TASK run on wattersite CrHg5O6, substitutional silver on the mercury site (site 1 of 3), 1 out of 10 finished: net spin magnetisation per cell = 0.993 μB, largest single-site spin moment (m_max) = 0.429 μB
PBEsol run on hexagonal Mn3Ge (space group P63/mmc), Na substituting for Mn, 1 in 18 finished: density of states N(E) averaged over approximately EF ± 0.4 eV = 1.138 states/eV per atom, spin polarization P close to the Fermi level = 28.27 %, net spin magnetisation per cell = 27.15 μB, largest single-site spin moment (m_max) = 1.996 μB
r2SCAN run on K7NaO4 (space group Imm2) (remark: doubtful) finished: mh* (harmonic average over directions) = 4.816 m₀
PET-OMat-S (machine-learned potential) run on LaPdCuSn2 (space group P21/m), (010) surface, 13.4 Å film finished: surface energy per unit area = 0.86 J m⁻²
optB88-vdW run on SrPdF6 (space group R-3m) (remark: doubtful) finished: mh* (harmonic average over directions) = 4.795 m₀
PBEsol run on Ni6AlCu (space group C2/m) (remark: doubtful: it relaxed to a cell whose proportions differ from the given one's by over 8%) finished: magnetic moment per atom = 0.24 μ_B/atom
vdW-DF-cx run on Fe4RhPt (space group F-43m), neutral rhodium-on-platinum antisite defect, 24 atoms/cell finished: density of states N(E) averaged over approximately EF ± 0.4 eV = 1.236 states/eV per atom, spin polarization P close to the Fermi level = 25.56 %, net spin magnetisation per cell = 41.94 μB, largest single-site spin moment (m_max) = 2.306 μB
LDA run on TiMn2O6 (space group P-31m), neutral oxygen self-interstitial, 27-atom supercell, elemental reference states (remark: not the ground state; doubtful: it includes the strain energy of another functional's geometry) finished: defect formation enthalpy ΔHf = 2.54 eV
r2SCAN run on MgRhCuSn (space group F-43m) finished: a-axis length = 6.308 Å
PBEsol run on Sc5As4Se (space group I4/m), neutral missing scandium atom (next to 4 As and 2 Se), 30 atoms/cell finished: density of states N(E) averaged over approximately EF ± 0.4 eV = 0.202 states/eV per atom
r2SCAN run on SbAs3Se8 (space group Cm) finished: electron band mass = 0.32 m₀
HSE06 run on alpha-CaF2, substitutional rhodium on the calcium site, 1 out of 8 (remark: doubtful) finished: computed max. energy gap near EF = 4.403 eV; vs measured: undoped CaF2 (Fm-3m): band gap 11.8 eV
r2SCAN run on YbCuAs2 (space group P4/nmm), (100)-oriented surface, 7.8-Å-thick slab (remark: doubtful) finished: surface energy per unit area = 0.95 J m⁻²
PBEsol run on NbCo4Ag (space group F-43m), neutral Nb-on-Ag antisite, 24-atom cell finished: density of states N(E) averaged over approximately EF ± 0.4 eV = 1.366 states/eV per atom, spin polarization P close to the Fermi level = -28.67 %, net spin magnetisation per cell = 7.35 μB, largest single-site spin moment (m_max) = 0.540 μB
r2SCAN run on ZrTa2WC4 (space group I-4m2) finished: volume = 11.3 Å^3/atom
PBEsol run on MgLaCu (space group P-62m), neutral missing lanthanum atom, 27-atom supercell, elemental reference states finished: defect formation enthalpy ΔHf = 2.30 eV
PET-OMat-S (machine-learned potential) run on Sc2Ag2Al (space group Cmmm) (remark: without LO-TO splitting) finished: ω_max(Γ) = 275 cm⁻¹
LMBJ run on Cu2CdSiS4 (space group Pmn21), Bi substituting for Cd, 1 in 4 finished: net spin magnetisation per cell = 1 μB, largest single-site spin moment (m_max) = 0.415 μB
r2SCAN run on ZrTiC2 (space group R-3m), (11-20) surface, 8.0 Å film finished: surface energy per unit area = 3.49 J m⁻²
MACE-MPA-0 (machine-learned potential) run on Al3InO6 (space group Cm) finished: VRH shear modulus G = 75.02 GPa, E_VRH = 194.9 GPa, Γ-point frequency of the computational cell's topmost phonon branch = 778.0 cm⁻¹, ΔE_mix vs. C2/m In2O3 and C2/m Al2O3 = 43.07 meV atom⁻¹, Poisson's ratio (Hill) = 0.299, longitudinal acoustic velocity (polycrystalline average) = 7.663 km s⁻¹
SevenNet-0 (machine-learned potential) run on La3AgO6 (space group P2/m) finished: volume = 15.9 Å^3/atom
HSE06 run on Zr5TaGe4 (space group P4/m) finished: density of states N(E) averaged over approximately EF ± 0.4 eV = 0.507 states/eV per atom
PBEsol run on TaAu5 (space group P4/mmm), neutral missing tantalum atom, supercell of 24 atoms, under gold-rich conditions finished: defect formation enthalpy ΔHf = 1.40 eV
r2SCAN run on CsZn4PAs2 (space group P4/mmm) finished: volume = 22.6 Å^3/atom
PBEsol run on 3R-LiTiS2 (space group R-3m) finished: density of states N(E) averaged over approximately EF ± 0.4 eV = 0.500 states/eV per atom
TASK run on TlSe-type InGaSe2 (space group I4/mcm) finished: density of states N(E) averaged over approximately EF ± 0.4 eV = 0.108 states/eV per atom
PBEsol run on Hf2Al (space group I4/mcm) finished: density of states N(E) averaged over approximately EF ± 0.2 eV = 1.042 states/eV per atom
r2SCAN run on TaW2MoP4 (space group P-6m2) finished: a-axis length = 3.253 Å, unit cell dimension c = 12.88 Å
HSE06 run on Mg2Sc6O (space group Fm-3m) (remark: doubtful: it includes the strain energy of another functional's geometry) finished: E_f = -0.67 eV/atom
PBEsol run on TaPd3 (space group P21/m), (100)-oriented surface, 9.5-Å-thick slab finished: surface energy per unit area = 2.11 J m⁻²
HSE06 run on GeAl2O4 (space group Ama2), neutral O interstitial, 42-atom cell, from the pure elements finished: defect formation enthalpy ΔHf = -1.09 eV
HSE06 run on Al5P3As2 (space group C2), (100)-oriented surface, 13.2-Å-thick slab (remark: doubtful: it includes the strain energy of another functional's geometry) finished: surface energy per unit area = 1.58 J m⁻²